{"compound": "amorphous gallium-zinc oxide (5:1 Ga:Zn)", "system": "O atom (bonded to 3 Ga; 4.00 Å from the defect) at interstitial H (charge -1; as H on metal; nearest metals Zn at 1.7 Å, Ga at 1.7 Å, Zn at 3.1 Å, Ga at 3.2 Å and Zn at 3.2 Å)", "method": "DFT (r2SCAN)", "remark": "such values missed their lab check; a learned potential made the glass; usually not the lowest form at this charge; includes a lasting rearrangement of the glass", "¹⁷O QCC (C_Q) [MHz]": 5.79, "η (EFG)": 0.26}
{"compound": "trimethyl indium adsorbed on the bare (100) facet of MgO", "system": "coverage 0.71 per nm², intact", "method": "r²SCAN+rVV10", "E_def(surface) [eV]": 0.18, "molecular deformation energy on adsorption [eV]": 0.21, "interaction term of the adsorption energy, with adsorbate and surface in their deformed geometries [eV]": -1.70, "change in nonlocal dispersion energy on adsorption [eV]": -0.40}
{"compound": "RhF4 adsorbed on Si-terminated MnP-type RhSi(011) (axes b < a < c)", "method": "optB88-vdW//rev-vdW-DF2", "remark": "the same calculation in rev-vdW-DF2 missed its lab check", "adsorption energy E_ads (negative = bound) [eV]": -6.05, "ΔEf (vs. Rh(s), HF(g), H2(g)) [eV]": -1.30}
{"compound": "reaction 2 Ru(chd)(CO)3(g) + 6 SiH3Cl(g) → Ru2Si3(s) + 2 chd(g) + 3 SiCl2(g) + 6 CO(g) + 9 H2(g)", "system": "chd: 1,3-cyclohexadiene", "method": "ωB97M(2) with measured sublimation enthalpies and rev-vdW-DF2's formation energy of the solid", "remark": "the same calculation in ωB97M-V missed its lab check", "ΔH_298K for the reaction [eV]": 5.31}
{"compound": "reduced-density amorphous InGaZnO4 (ρ = 5.53 g cm⁻³)", "system": "O atom (bonded to 1 In and 2 Zn; 2.43 Å from the defect) at interstitial H (charge -1; as a hydroxyl; nearest metals Zn at 2.5 Å, Zn at 2.5 Å, Zn at 2.7 Å, Zn at 3.2 Å and Zn at 3.6 Å)", "method": "HSE06 on r²SCAN geometries", "remark": "such values missed their lab check; a learned potential made the glass; it may ionize in a larger cell; metals trap two of the electrons, and in HSE06 such forms are almost never as stable as charge +1; includes a lasting rearrangement of the glass", "¹⁷O QCC (C_Q) [MHz]": 5.20}
{"compound": "SiH3(NiPr2)(ads) on surface-fluorinated wurtzite-structure ZnO(10-10) with 11.9 F per 100 Å²", "system": "coverage 0.75 per nm², intact", "method": "r²SCAN+rVV10", "remark": "the surface is metastable, as it has a lower form; a bond of the surface opens", "E_def(surface) [eV]": 0.95, "molecular deformation energy on adsorption [eV]": 0.35, "interaction term of the adsorption energy, with adsorbate and surface in their deformed geometries [eV]": -2.66, "change in nonlocal dispersion energy on adsorption [eV]": -0.46}
{"compound": "bare (0001) surface of β-Si3N4", "system": "etch step *NH2 + *NH → *N + NH3(g) (NH3 forming from NH2 and a neighbouring NH; once the site has reacted with 3 HF), 1.50 nm² cell", "method": "r²SCAN+rVV10", "remark": "not checked against measurements; the initial surface may have a lower form; the surface is metastable, as it has a lower form", "overall reaction energy to the desorbed products [eV]": 2.25, "energy of reaction to the adsorbed products, desorption energy not included [eV]": -0.22}
{"compound": "bixbyite Sc2O3", "system": "P incorporated on the O sublattice (PO), with the pure elements as reservoirs", "method": "rev-vdW-DF2 with HSE06 band edges", "remark": "not checked against measurements", "defect formation enthalpy with the Fermi energy at midgap [eV]": 7.36, "equilibrium charge state for a mid-gap Fermi level [e]": 1}
{"compound": "amorphous Al2O3 on amorphous InGa3Zn2O8", "system": "O atom (bonded to 3 Al at 1.77 to 2.01 Å; 4.1 Å from the defect's centre; 4.1 Å into the amorphous Al2O3 from the interface) at an O vacancy (charge +2; 5.2 Å into the amorphous Al2O3 from the interface) in a stack", "method": "HSE06 ΔSCF", "remark": "atoms' shifts narrowly missed their lab check; one small model of the interface", "ΔEB(O 1s) relative to the same atom in the defect-free system [eV]": 1.99}
{"compound": "CuInP2S6-type monolayer of CuInP2Se6 in its polar form", "system": "the polar form is taken with its dipole pointing up, doped by two symmetric gates, carriers at 300 K, atoms held fixed", "method": "PBEsol with spin-orbit coupling", "remark": "not checked against measurements; rough if the carriers fill a light pocket", "Fermi level (VBM set to zero) when doped with 10×10¹³ holes per square centimetre [meV]": -216, "Fermi level (VBM set to zero) when doped with 3×10¹³ holes per square centimetre [meV]": -119, "Fermi level (VBM set to zero) when doped with 1×10¹³ holes per square centimetre [meV]": -52, "EF relative to the CBM (ns = 1×10¹³ cm⁻²) [meV]": 144, "EF relative to the CBM (ns = 3×10¹³ cm⁻²) [meV]": 361}
{"compound": "amorphous indium-zinc oxide (1:1 In:Zn)", "system": "Zn atom (bonded to 4 O; 2.00 Å from the defect) at an O vacancy (charge 0; the missing O was bonded to 2 In and 1 Zn; nearest metals In at 1.7 Å, Zn at 2.0 Å, In at 2.2 Å, In at 3.1 Å and Zn at 3.8 Å)", "method": "LAK on r²SCAN geometries", "remark": "such values missed their lab check; a learned potential made the glass", "⁶⁷Zn quadrupole coupling C_Q (eQV_zz/h) [MHz]": -23.4}
{"compound": "Ag substituting for W in amorphous W2N", "system": "mean over sites", "method": "DFT (r2SCAN)", "remark": "a learned potential made the glass", "net Bader charge of Ag [e]": -0.47, "volume enclosed by the zero-flux surfaces around Ag [Å3]": 16.3, "magnetic moment of Ag [Bohr magnetons]": 0.0, "nearest-neighbor distance of Ag [Å]": 2.54}
{"compound": "F dopant at the O site of amorphous In-Zn-O with cation ratio In:Zn = 5:1", "system": "at an O site originally bonded to Zn at 1.86 Å, Zn at 1.98 Å, In at 2.04 Å, Fermi level at the conduction band minimum, against ½F2 and ½O2", "method": "HISS", "remark": "a learned potential made the glass; not checked against measurements; one site in one model", "defect formation energy, q = +1 [eV]": -1.43}
{"compound": "iPr-dad adsorbed on Si-terminated NiSi2(111)", "system": "iPr-dad: 1,4-diisopropyl-1,4-diazabutadiene", "method": "rev-vdW-DF2", "d_min(N–Si), adsorbate N to surface Si [Å]": 1.75, "longest C-C bond length in the adsorbate [Å]": 1.53, "longest C–N bond in the adsorbed species [Å]": 1.49}
{"compound": "AlTa3C2 MAX phase", "system": "r2SCAN structure", "method": "r²SCAN + Boltzmann transport with a constant mean free path", "remark": "not checked against measurements", "orbital magnetoresistance with the field perpendicular to the current (three-axis average, field × mean free path = 100 T nm) [%]": 7.4, "orbital magnetoresistance with the field perpendicular to the current (three-axis average, field × mean free path = 1000 T nm) [%]": 250, "relative resistivity change from orbital motion in a longitudinal magnetic field, averaged over three axes at Bℓ = 100 T nm [%]": 2.0, "relative resistivity change from orbital motion in a longitudinal magnetic field, averaged over three axes at Bℓ = 1000 T nm [%]": 18}
{"compound": "gaseous Hacac", "system": "name: acetylacetone (enol)", "method": "binary-encounter-Bethe (BEB) theory on Hartree-Fock orbitals with an ωB97M-V threshold", "total electron ionization (EI) cross-section maximum [Å²]": 13.7}
{"compound": "gaseous Mo(MeCp)(CO)", "system": "name: carbonyl(methylcyclopentadienyl)molybdenum", "method": "ωB97M-V//ωB97X-D3(BJ)", "remark": "a ground state's spin is unsure", "vertical ionization energy [eV]": 6.49, "adiabatic IP [eV]": 6.21}
{"compound": "gaseous GaI2", "system": "name: gallium diiodide", "method": "ωB97M-V//ωB97X-D3(BJ)", "E(cation, optimized) − E(cation, neutral geometry) [eV]": -0.94, "anion relaxation energy (E_relaxed − E_neutral geometry) [eV]": -0.73}
{"compound": "wurtzite Al0.75Sc0.25N with La on 16.7% of the cation sites", "system": "(0001) film at +3% biaxial strain, one quasi-random Al28Sc12La8N48 cell", "method": "r²SCAN+rVV10", "remark": "not checked against measurements", "static dielectric tensor component ε11 = ε22 at constant strain (3 ∥ c)": 13.44, "static dielectric constant parallel to c at constant strain, ε∥^S": 17.34}
{"compound": "amorphous SiO2 with 4.1 OH per nm²", "system": "etch step (*O)SiCl3 + HCl(g) + H2O(g) → *OH + H2O(g) + SiCl4(g) (HCl breaking the last Si-O back bond, with H2O as the proton's relay; once the site has reacted with 2 HCl), at the Si that starts bonded to O at 1.61, Cl at 2.01, Cl at 2.03 and Cl at 2.04 Å, whose 1.61 Å bond breaks, 1.45 nm² cell", "method": "HSE06-D3(BJ)//r²SCAN+rVV10 with a ωB97M-V cluster correction", "remark": "r2SCAN+rVV10 missed its lab check on barriers; one patch of a glass that a learned potential made; one site of one small amorphous model; the surface is metastable, as it has a lower form", "transition-state energy minus the sum of the isolated reactant energies [eV]": 0.28, "activation energy of the reverse reaction starting from the adsorbed products [eV]": 0.57}
{"compound": "OH-containing amorphous SiO2 (OH/Si molar ratio 1/6, cell composition Si36O75H6)", "system": "one H2O molecule, at one cell's bottleneck, in a ring of 7 Si and 7 O atoms, centred 1.8 Å from the nearest atom of the undisturbed glass, closest contact H to O 1.76 Å", "method": "r²SCAN+rVV10", "remark": "not checked against measurements; the glass is a bond-switching model; a lower path may be missing", "permeation barrier (highest point on the lowest-barrier path through the glass, relative to the free gas) [eV]": 0.52, "bottleneck energy of the easiest diffusion path through the glass, relative to the most stable site [eV]": 1.27, "zero-point energy (ZPE) correction to the energy barrier for permeation [eV]": 0.14}
{"compound": "intermetallic CuAl2", "space_group": "I4/mcm", "system": "free-standing 0.57 nm thick (110) film, 5 atomic layers, both faces Al-terminated and cut 1.35 Å above the next Al layer, 300 K, current along [1-1-1]", "method": "DFT (r2SCAN)", "remark": "not checked against measurements", "ballistic conductance per width G/W at -0.2 eV relative to the Fermi level [G₀/nm]": 6.76, "ballistic conductance per width G/W at -0.1 eV relative to the Fermi level [G₀/nm]": 6.80, "ballistic conductance per width G/W at +0.1 eV relative to the Fermi level [G₀/nm]": 6.95, "ballistic conductance per width G/W at +0.2 eV relative to the Fermi level [G₀/nm]": 6.35}
{"compound": "amorphous indium-gallium oxide (3:1 In:Ga)", "system": "O atom (bonded to 4 In; 3.46 Å from the defect) at interstitial H (charge +1; as a hydroxyl; nearest metals In at 2.6 Å, In at 2.6 Å, Ga at 2.8 Å, In at 2.8 Å and In at 3.2 Å)", "method": "DFT (r2SCAN)", "remark": "such values missed their lab check; a learned potential made the glass; includes a lasting rearrangement of the glass", "¹⁷O QCC (C_Q) [MHz]": 1.91, "η (EFG)": 0.24}
{"compound": "gas-phase dissociative electron attachment e⁻ + pyridine → C5H4N⁻ (SMILES [c]1ccncc1) + H", "method": "ωB97M-V//ωB97X-D3(BJ)", "remark": "not checked against measurements", "0 K thermochemical threshold energy [eV]": 3.30}